DFT results

According to r²SCAN, ordered In0.5Al0.5N in R-3m has a Hill shear modulus of 140.3 GPa, a Hill Young's modulus E_H of 348.1 GPa, an elastic constant C11 of 430.6 GPa, an elastic constant C12 of 142.0 GPa, an elastic constant C13 of 92.03 GPa and an elastic constant C33 of 502.9 GPa. According to SevenNet-l3i5+D3(BJ) (machine-learned potential), SrSnO2 in P21/c has a Hill shear modulus of 27.20 GPa, a Hill Young's modulus E_H of 69.25 GPa, a max. Γ phonon freq. (computed cell) of 419.7 cm⁻¹, a Poisson's ratio from the Hill-averaged bulk and shear moduli of 0.273, a longitudinal sound speed in the polycrystalline material of 3.883 km/s and a transverse elastic wave velocity in the polycrystal of 2.170 km/s. At the GGA-PBEsol level, Mg2CdZn3O6 in R3 shows a Hill shear modulus of 36.89 GPa, a Hill Young's modulus E_H of 100.8 GPa, a max. Γ phonon freq. (computed cell) of 578.9 cm⁻¹, an alloy formation enthalpy from the P3m1 parent compounds MgZnO2 and CdZnO2 of -5.077 meV/atom, a Poisson's ratio from the Hill-averaged bulk and shear moduli of 0.367 and a longitudinal sound speed in the polycrystalline material of 5.899 km/s. At the PET-OMAD-S (machine-learned potential) level, TiSnAs2Te2 in Imm2 shows a Hill shear modulus of 14.51 GPa and a Hill Young's modulus E_H of 40.24 GPa. At the EAM (force field) level, TaW3Mo in Fmm2 shows a Hill shear modulus of 127.2 GPa, a Hill Young's modulus E_H of 330.8 GPa, a Poisson's ratio from the Hill-averaged bulk and shear moduli of 0.300, a longitudinal sound speed in the polycrystalline material of 5.116 km/s, a transverse elastic wave velocity in the polycrystal of 2.735 km/s and a Debye temperature from elastic constants of 359.6 K. At the SevenNet-l3i5 (machine-learned potential) level, Nb6AsP5 in Imm2 shows a Hill shear modulus of 97.80 GPa and a Hill Young's modulus E_H of 248.8 GPa. According to GFN1-xTB (tight binding), WMoSe3S in P3m1 has a Hill shear modulus of 31.74 GPa, a Hill Young's modulus E_H of 79.28 GPa, an alloy formation enthalpy from the P-6m2 parent compounds WMoSe4 and WMoS4 of 20.59 meV/atom and a Poisson's ratio from the Hill-averaged bulk and shear moduli of 0.249. According to PET-OMAD-S (machine-learned potential), ordered In0.5Ga0.5Sb in Cm has a Hill shear modulus of 22.01 GPa, a Hill Young's modulus E_H of 56.60 GPa, a Poisson's ratio from the Hill-averaged bulk and shear moduli of 0.286 and a hardness (Vickers, empirical estimate) of 3.323 GPa. At the PET-OMat-S (machine-learned potential) level, Ti2HgSn in Pmmm shows a Hill shear modulus of 35.75 GPa, a Hill Young's modulus E_H of 95.91 GPa, a Poisson's ratio from the Hill-averaged bulk and shear moduli of 0.341, a longitudinal sound speed in the polycrystalline material of 4.051 km/s, a transverse elastic wave velocity in the polycrystal of 1.988 km/s and a Debye temperature from elastic constants of 248.9 K. According to MACE-MPA-0 (machine-learned potential), Y2TaNbO8 in P2 has a Hill shear modulus of 61.58 GPa, a Hill Young's modulus E_H of 160.8 GPa and a Poisson's ratio from the Hill-averaged bulk and shear moduli of 0.306. According to SevenNet-l3i5 (machine-learned potential), ordered Cd0.5Zn0.5O in R3m has a Hill shear modulus of 24.78 GPa, a Hill Young's modulus E_H of 69.19 GPa, an elastic constant C11 of 146.5 GPa, an elastic constant C12 of 84.08 GPa, an elastic constant C13 of 87.10 GPa and an elastic constant C33 of 200.1 GPa. According to PET-OMAD-S+D3(BJ) (machine-learned potential), Se5S4 in P1 has a Hill shear modulus of 15.96 GPa, a Hill Young's modulus E_H of 40.71 GPa, a max. Γ phonon freq. (computed cell) of 320.6 cm⁻¹, a Poisson's ratio from the Hill-averaged bulk and shear moduli of 0.275, a longitudinal sound speed in the polycrystalline material of 3.366 km/s and a transverse elastic wave velocity in the polycrystal of 1.874 km/s. According to PET-OMAD-S (machine-learned potential), Li6CuAl in P-6m2 has a Hill shear modulus of 7.67 GPa, a Hill Young's modulus E_H of 20.88 GPa, an elastic constant C11 of 34.96 GPa, an elastic constant C12 of 28.45 GPa, an elastic constant C13 of 9.53 GPa and an elastic constant C33 of 61.70 GPa. At the EAM (force field) level, Fe3PtPd2 in P4/mmm shows a Hill shear modulus of 56.48 GPa, a Hill Young's modulus E_H of 153.8 GPa, an elastic constant C11 of 284.5 GPa, an elastic constant C12 of 114.0 GPa, an elastic constant C13 of 166.2 GPa and an elastic constant C33 of 204.0 GPa. According to EAM (force field), Co2Ag2Al3 in Cm (remark: doubtful: it relaxed to a cell whose proportions differ from the given one's by over 8%) has a Hill shear modulus of 44.02 GPa, a Hill Young's modulus E_H of 118.4 GPa, a Poisson's ratio from the Hill-averaged bulk and shear moduli of 0.345, a longitudinal sound speed in the polycrystalline material of 5.353 km/s, a transverse elastic wave velocity in the polycrystal of 2.606 km/s and a Debye temperature from elastic constants of 352.1 K. According to Stillinger-Weber (force field), HgZnSeTe in R3m has a Hill shear modulus of 19.12 GPa, a Hill Young's modulus E_H of 51.45 GPa, an elastic constant C11 of 77.19 GPa, an elastic constant C12 of 41.52 GPa, an elastic constant C13 of 42.49 GPa and an elastic constant C33 of 94.37 GPa. According to PET-MAD-S 1.6 (machine-learned potential), Hf2ZrN2 in P2/m has a Hill shear modulus of 101.2 GPa, a Hill Young's modulus E_H of 254.3 GPa, a Poisson's ratio from the Hill-averaged bulk and shear moduli of 0.256, a longitudinal sound speed in the polycrystalline material of 5.251 km/s, a transverse elastic wave velocity in the polycrystal of 3.005 km/s and a Debye temperature from elastic constants of 411.3 K. According to AM05, B3 zinc oxide has a Hill shear modulus of 40.54 GPa, a Hill Young's modulus E_H of 111.0 GPa, an elastic constant C11 of 167.0 GPa, an elastic constant C12 of 128.0 GPa, an elastic constant C44 of 65.80 GPa and a Poisson's ratio from the Hill-averaged bulk and shear moduli of 0.369. Experimentally, ZnO (P63mc) has a Young's modulus of 123.5 GPa (ceramic, pore-free) and a Poisson's ratio of 0.35. Experimentally, ZnO (zincite, P63mc) has a shear modulus of 46.3 GPa (298 K, isotropic average, constant electric field). According to PET-OMat-S (machine-learned potential), In2Sc3AlN6 in Cm has a Hill shear modulus of 112.5 GPa, a Hill Young's modulus E_H of 279.4 GPa, a max. Γ phonon freq. (computed cell) of 640.7 cm⁻¹, a Poisson's ratio from the Hill-averaged bulk and shear moduli of 0.242, a longitudinal sound speed in the polycrystalline material of 7.615 km/s and a transverse elastic wave velocity in the polycrystal of 4.445 km/s. According to MACE-MPA-0 (machine-learned potential), La6In2CO in P4/mmm has a Hill shear modulus of 32.34 GPa, a Hill Young's modulus E_H of 81.83 GPa, an elastic constant C11 of 100.5 GPa, an elastic constant C12 of 35.78 GPa, an elastic constant C13 of 37.09 GPa and an elastic constant C33 of 102.1 GPa. At the GGA-PBEsol level, Na4CuPdF8 in P-1 shows a Hill shear modulus of 16.17 GPa, a Hill Young's modulus E_H of 42.79 GPa, a max. Γ phonon freq. (computed cell) of 538.4 cm⁻¹, a maximum spin magnetic moment on a single atom of 0.695 μB, a Poisson's ratio from the Hill-averaged bulk and shear moduli of 0.324 and a longitudinal sound speed in the polycrystalline material of 4.020 km/s. According to PET-MAD-S 1.6 (machine-learned potential), Au3CuSn4 in C2/m has a Hill shear modulus of 24.06 GPa and a Hill Young's modulus E_H of 65.59 GPa. According to PET-OMat-S (machine-learned potential), BaPbSn2S4 in C2/m has a Hill shear modulus of 23.27 GPa, a Hill Young's modulus E_H of 57.77 GPa, a Poisson's ratio from the Hill-averaged bulk and shear moduli of 0.241, a longitudinal sound speed in the polycrystalline material of 3.605 km/s, a transverse elastic wave velocity in the polycrystal of 2.106 km/s and a Debye temperature from elastic constants of 228.7 K. According to DFT-LDA, LaScTaNbO8 in C2 has a Hill shear modulus of 58.89 GPa, a Hill Young's modulus E_H of 158.1 GPa, a max. Γ phonon freq. (computed cell) of 802.7 cm⁻¹, an alloy formation enthalpy from the C2 parent compounds LaScNb2O8 and LaScTa2O8 of -0.137 meV/atom, a Poisson's ratio from the Hill-averaged bulk and shear moduli of 0.342 and a longitudinal sound speed in the polycrystalline material of 5.992 km/s. At the SevenNet-0 (machine-learned potential) level, SiGe3N4O2 in P1 shows a Hill shear modulus of 59.98 GPa, a Hill Young's modulus E_H of 145.3 GPa, a max. Γ phonon freq. (computed cell) of 925.1 cm⁻¹, an alloy formation enthalpy from the Cmc21 parent compounds Si2N2O and Ge2N2O of 2.102 meV/atom, a Poisson's ratio from the Hill-averaged bulk and shear moduli of 0.211 and a longitudinal sound speed in the polycrystalline material of 6.364 km/s. According to PET-OMat-S (machine-learned potential), Cs2Rb2Au7Sn2 in R3m has a Hill shear modulus of 10.41 GPa, a Hill Young's modulus E_H of 28.21 GPa, a max. Γ phonon freq. (computed cell) of 166.2 cm⁻¹, an alloy formation enthalpy from the R-3m parent compounds Cs4Au7Sn2 and Rb4Au7Sn2 of 0.806 meV/atom, a Poisson's ratio from the Hill-averaged bulk and shear moduli of 0.355 and a longitudinal sound speed in the polycrystalline material of 2.392 km/s. According to rigid-ion Morse (force field), scandium aluminate in R3c has a Hill shear modulus of 106.2 GPa, a Hill Young's modulus E_H of 272.8 GPa, a max. Γ phonon freq. (computed cell) of 826.5 cm⁻¹, an alloy formation enthalpy from the R-3c parent compounds Sc2O3 and Al2O3 of 99.62 meV/atom, a Poisson's ratio from the Hill-averaged bulk and shear moduli of 0.285 and a longitudinal sound speed in the polycrystalline material of 9.433 km/s. In the lab, ScAlO3 (perovskite, Pnma) shows a shear modulus of 140 GPa (isotropic aggregate) and a longitudinal speed of sound of 10.08 km/s (isotropic aggregate). At the PET-OMAD-S+D3(BJ) (machine-learned potential) level, AlB3N2P2 in Cm shows a Hill shear modulus of 34.49 GPa and a Hill Young's modulus E_H of 88.39 GPa. According to GGA-PBEsol, rosiaite (lead metaantimonate) has a Hill shear modulus of 43.72 GPa, a Hill Young's modulus E_H of 115.1 GPa, an elastic constant C11 of 222.3 GPa, an elastic constant C12 of 118.0 GPa, an elastic constant C13 of 64.37 GPa and an elastic constant C33 of 103.4 GPa. According to GGA-PBE, Ga4PAs2Sb in Cm has a Hill shear modulus of 38.65 GPa, a Hill Young's modulus E_H of 95.02 GPa, a Poisson's ratio from the Hill-averaged bulk and shear moduli of 0.229, a hardness (Vickers, empirical estimate) of 5.836 GPa, a longitudinal sound speed in the polycrystalline material of 4.719 km/s and a transverse elastic wave velocity in the polycrystal of 2.797 km/s. According to PET-OMAD-S+D3(BJ) (machine-learned potential), SnGe5C6 in P31m has a Hill shear modulus of 131.8 GPa, a Hill Young's modulus E_H of 315.9 GPa, a max. Γ phonon freq. (computed cell) of 758.9 cm⁻¹, an alloy formation enthalpy from the P63mc parent compounds SnC and GeC of 19.36 meV/atom, a Poisson's ratio from the Hill-averaged bulk and shear moduli of 0.199 and a hardness (Vickers, empirical estimate) of 19.90 GPa. According to PET-MAD-S 1.6 (machine-learned potential), Si5Ge2CSn2 in Imm2 has a Hill shear modulus of 45.92 GPa, a Hill Young's modulus E_H of 116.0 GPa and a max. Γ phonon freq. (computed cell) of 513.2 cm⁻¹.